Ta<sub>3</sub>N<sub>5</sub> (Cmcm, orthorhombic), interstitial iron
functional: r2SCAN
shortest Fe–N separation, defect charge +4: 1.87 angstrom
shortest Fe–N separation, defect charge +3: 2.16 angstrom
shortest Fe–N separation, defect charge +2: 2.22 angstrom
shortest Fe–N separation, defect charge +1: 2.23 angstrom
shortest Fe–N separation, defect charge 0: 2.02 angstrom